Simulation summary

At the WC level, MnPt<sub>5</sub> intermetallic [Cmmm] shows a calculated bandgap energy of 0.00 eV.